Within r²SCAN+SOC, holes in K2YF5 (Pnma) (remark: The holes are so heavy that they may hop rather than move in bands, which the calculation assumes) is found to have a Seebeck coefficient at 900 K and a carrier concentration of 1e+18 cm⁻³ of 868 uV/K, a Seebeck coefficient at 900 K and a carrier concentration of 1e+19 cm⁻³ of 670 uV/K, a Seebeck coefficient at 900 K and a carrier concentration of 1e+20 cm⁻³ of 471 uV/K and a Seebeck coefficient at 900 K and a carrier concentration of 1e+21 cm⁻³ of 273 uV/K. Holes in Cu2InAlS4 (I-4) was studied in r²SCAN+SOC (remark: The undoped crystal's own electrons and holes change the coefficient by 10 μV/K or more up to 10¹⁸ per cm³ at 900 K, and the second set's often at heavier doping and lower temperature too. Those values hang on the gap, and on giving electrons and holes the same relaxation time. r2SCAN usually makes a gap too narrow. HSE06 gives these bands a gap of 2.06 eV), where its highest power factor normalised by the relaxation time at room temperature equals 20 ×10¹⁰ W/(m K² s), its highest power factor normalised by the relaxation time at 600 K equals 44 ×10¹⁰ W/(m K² s) and its highest power factor normalised by the relaxation time at 900 K equals 56 ×10¹⁰ W/(m K² s). Holes in BaZnO2 (Cmcm) was studied in r²SCAN+SOC, where its Seebeck coefficient at room temperature and a carrier concentration of 1e+18 cm⁻³ equals 673 uV/K, its Seebeck coefficient at room temperature and a carrier concentration of 1e+19 cm⁻³ equals 475 uV/K, its Seebeck coefficient at room temperature and a carrier concentration of 1e+20 cm⁻³ equals 277 uV/K and its Seebeck coefficient at room temperature and a carrier concentration of 1e+21 cm⁻³ equals 88 uV/K. Within r²SCAN+SOC, electrons in the conduction band of Ba4Sn3O10 (I4/mmm) is found to have a Seebeck coefficient at 600 K and a carrier concentration of 1e+18 cm⁻³ of -460 uV/K, a Seebeck coefficient at 600 K and a carrier concentration of 1e+19 cm⁻³ of -266 uV/K and a Seebeck coefficient at 600 K and a carrier concentration of 1e+20 cm⁻³ of -97 uV/K. Within DFT (r2SCAN), MgV2O6 (Amm2) is found to have a refractive index for polarisation parallel to the a-axis of 2.118, a n (E ∥ b) of 1.646 and a n (E ∥ c) of 1.717. Within r²SCAN+SOC, electrons in PtS2 (R-3m) is found to have a Seebeck coefficient at 900 K and a carrier concentration of 1e+18 cm⁻³ of -763 uV/K, a Seebeck coefficient at 900 K and a carrier concentration of 1e+19 cm⁻³ of -567 uV/K, a Seebeck coefficient at 900 K and a carrier concentration of 1e+20 cm⁻³ of -372 uV/K and a Seebeck coefficient at 900 K and a carrier concentration of 1e+21 cm⁻³ of -197 uV/K. B3 ZnO was studied in DFT (r2SCAN) (remark: signs depend on the cell's orientation), where its e14 coefficient equals 0.86 C/m². Electrons in the conduction band of Ba3Lu4O9 (R32) was studied in HSE06+SOC, where its highest power factor normalised by the relaxation time at room temperature with a Seebeck coefficient of magnitude no less than 100 microvolts per K equals 9.9 ×10¹⁰ W/(m K² s).